formula	case	method	highest Cl Hirshfeld spin population	Hirshfeld spin population on the dimethyl ether ligand
gaseous NbCl5(OMe2)⁻	doublet, anion of: pentachloro(dimethyl ether)niobium	ωB97X-D3(BJ)	0.07	0.02